{"formula": "diffusion of the pair of substitutional S and a vacancy on Si sites along the coincidence interface of tetragonal MoSi2(110) with β-Si3N4(0001)", "case": "matched at 3:1 surface cells, rotated by 29.9°, Si3N4 strained by 3.1% and 2.8%", "xc": "DFT-r2SCAN", "remark": "this method missed its lab check; an idealized interface", "segregation energy from the same defect in bulk MoSi2 (negative if bound) [eV]": -1.69}
{"formula": "diffusion of the pair of substitutional S and a vacancy on Si sites along the coincidence interface of tetragonal MoSi2(110) with Ti(0001)", "case": "matched at 4:9 surface cells, rotated by 0.1°, Ti strained by 2.8% and 2.5%", "xc": "DFT-PBEsol", "remark": "the same calculation in r2SCAN missed its lab check; an idealized interface", "segregation energy from the same defect in bulk MoSi2 (negative if bound) [eV]": -2.17}
{"formula": "diffusion of the pair of substitutional Mg and a vacancy on Si sites along the (114)[1-10] symmetric tilt grain boundary in C11b MoSi2", "xc": "DFT-PBEsol", "remark": "not checked against measurements; may be too low, as the bulk's cell is small", "segregation energy from the same defect in bulk MoSi2 (negative if bound) [eV]": -4.19}